First-principles data

SrO4 (space group P2/m)
functional: TM
mean density of states in a window of roughly ±0.2 eV centred on E_F: 1.155 states/eV per atom

LaN₂ (space group I4/mmm)
functional: r2SCAN+D4
mean density of states in a window of roughly ±0.2 eV centred on E_F: 0.624 states/eV per atom
mean Fermi velocity ⟨v_F⟩: 4.736 10⁵ m/s

Zn₃Ag (space group Cmmm), on the lattice of Cd3Ag
functional: DFT-HSE06
mean density of states in a window of roughly ±0.2 eV centred on E_F: 0.299 states/eV per atom
mean Fermi velocity ⟨v_F⟩: 11.57 10⁵ m/s

RhIn₂ (space group Cmc2₁), +1.5% uniaxial strain along [001]
functional: DFT-HSE06
mean density of states in a window of roughly ±0.2 eV centred on E_F: 0.275 states/eV per atom
strain energy: 0.952 meV per atom
longitudinal stress in uniaxial tension (+) or compression (−): 0.976 GPa

TiV₃C₂ (space group P3m1)
functional: PBEsol+SOC
mean density of states in a window of roughly ±0.2 eV centred on E_F: 0.829 states/eV per atom

LaCo₂In₂B (space group P4/mmm)
functional: DFT-HSE06
mean density of states in a window of roughly ±0.2 eV centred on E_F: 0.328 states/eV per atom
near-E_F spin polarization: -3.01 %
largest single-site spin moment (m_max): 1.661 μB

BaPt₅ (space group P6/mmm)
functional: OFR2
remark: doubtful
mean density of states in a window of roughly ±0.2 eV centred on E_F: 0.715 states/eV per atom

InAuNiSn (space group P3m1), +1.5% biaxial strain in the (11-20) plane
functional: r2SCAN+rVV10
mean density of states in a window of roughly ±0.2 eV centred on E_F: 0.500 states/eV per atom
mean Fermi velocity ⟨v_F⟩: 7.642 10⁵ m/s
average of the two in-plane principal stresses (tension taken as positive): 1.821 GPa

MgY₂Ag (space group P4/mmm)
functional: LAK
mean density of states in a window of roughly ±0.2 eV centred on E_F: 0.828 states/eV per atom
mean Fermi velocity ⟨v_F⟩: 3.581 10⁵ m/s

RhPdCuAl (space group F4̄3m)
functional: DFT-PBEsol
mean density of states in a window of roughly ±0.2 eV centred on E_F: 0.281 states/eV per atom
mean Fermi velocity ⟨v_F⟩: 6.220 10⁵ m/s
shear modulus (VRH average): 81.57 GPa
E_VRH: 215.4 GPa
stiffness matrix element C11: 266.9 GPa
stiffness matrix element C12: 166.6 GPa

PtCu₄ (space group I4/m)
functional: AM05
mean density of states in a window of roughly ±0.2 eV centred on E_F: 0.330 states/eV per atom

LaPt₄Ag (space group P6̄m2)
functional: AM05+SOC
mean density of states in a window of roughly ±0.2 eV centred on E_F: 0.716 states/eV per atom